Computed values

- silver(I) dicyanamide (AgC2N3) (Pnma), biaxial ε∥ = +1.5%, (001) plane: r²SCAN-L calculated band gap 3.71 eV
- lithium thallium gallium selenide (Li2TlGaSe4) (Ama2): PET-OMAD-S (machine-learned potential) shear modulus (Hill average) 13.36 GPa, Young's modulus (Hill average) 35.21 GPa, highest zone-centre vibration of the computed cell 420.1 cm⁻¹, energy relative to the I-4 order 26.17 meV/atom, Poisson's ratio (Hill average) 0.317, longitudinal speed of sound in a polycrystal 3.143 km/s
- YAuOS (Cmme), biaxial ε∥ = +2%, (001) plane: evGW@r²SCAN calculated band gap 1.12 eV
- Co4Ag3Al (Cm), spins ferromagnetic: r²SCAN-L magnetic moment 0.80 μB/atom
- xenon(II) fluoride (XeF2) (I4/mmm), -0.75% strain applied along the [001] axis: HSE06+BSE binding energy of the lowest direct exciton 3.485 eV, energy of the lowest bright exciton 2.775 eV
- intermetallic NiFe (P42/mmc), input space group Pmmm, No. 47: DFT (LDA) (remark: doubtful: it includes the strain energy of another functional's geometry) energy relative to the P42/mmc structure 1.44 meV/atom
- titanium aluminum oxide (Ti6Al2O) (P-3m1): TASK reflectance at 589 nm 53.73 %, refractive index at 589 nm 3.307, extinction coefficient at 589 nm 3.168, refractive index at 193 nm 1.453, extinction coefficient at 193 nm 1.853
- intermetallic TiFe4In (F-43m): DFT-PBEsol (remark: doubtful) lattice constant a 6.743 Å, density 8.366 g/cm³, mean distance to the nearest neighbour 2.520 Å, shortest distance from In to its first shell of neighbours 2.795 Å, longest distance from In to its first shell of neighbours 2.920 Å